In2B5N4As3 (Cm) by r²SCAN => mean first-shell distance at the B site 1.576 angstrom